At the ωB97X level, HfOS (P4/nmm) shows a computed minimum direct band gap of 6.727 eV. At the DD-r2SCANH level, mercuric fluoride (Pnma) shows a computed minimum direct band gap of 4.186 eV. At the GGA-PBEsol level, Ti4Pt4PbSi3 (I-42m) (at the lattice parameters of Ti4Pt4GeSi3) shows a computed minimum direct band gap of 0.965 eV. According to HSE, Ba2AgAsO6 (I4/m) has a computed minimum direct band gap of 1.785 eV.